First-principles data

a-InGaZnO₄ obtained at a quenching rate of 3 K ps⁻¹, O atom (bonded to 3 In and 1 Ga; 3.05 Å from the defect) at an O vacancy (charge +2; the missing O was bonded to 1 In, 1 Ga and 1 Zn; nearest metals Zn at 2.2 Å, Ga at 2.5 Å, In at 2.7 Å, Ga at 3.2 Å and In at 3.4 Å) by r2SCAN meta-GGA (remark: not checked against measurements; a learned potential made the glass; without the cell's charged background, about 0.2 eV higher per unit of positive charge; with the core hole its sign may differ) -> initial-state O 1s binding-energy shift (relative to its element's mean in the defect-free film) 0.43 eV, initial-state O 1s binding-energy shift (relative to the same atom without the defect) 0.13 eV